According to r2SCAN meta-GGA, a N atom occupying an O lattice site (N_O) in Ba2CdPoO6 [#225] (1 out of 24) has an energy of substitution of 5.2 eV.

According to rVV10, a 2D sheet of W3Mo2S5Se5 [#8] (2L) (remark: doubtful) has a CBM depth below vacuum of 4.0 eV.

At the HSE06 hybrid DFT level, the (110) surface of InCu3O2 [Cmce] (4.6 Å film) shows a theoretical electronic band gap of 2.0 eV.

At the r2SCAN meta-GGA level, CsRb3Li4Si2O8 [#1] shows a volume per atom of 15 A^3/atom.

According to vdW-DF2, a C atom occupying a Se lattice site (C_Se) (3-fold site) in laitakarite (Bi4Se3) [#166] (1 out of 12) (remark: doubtful) has a M_tot per cell of 0.445 Bohr magnetons and a max. atomic spin moment m_s of 0.173 Bohr magnetons.

According to HSE06 hybrid DFT, Ir2Si [#62] has a formation enthalpy of -0.6 eV atom⁻¹.

According to PET-OMAD-S (machine-learned potential), the (11-20) BaCuSi surface [#187] (6.2 Å thick film) has a surface formation energy of 0.8 J m⁻².

According to HISS, Ni2AlO4 [#141] (remark: doubtful: the run may have ended in a false, metastable or unconverged electronic or spin state) has a max. atomic spin moment m_s of 1.531 Bohr magnetons.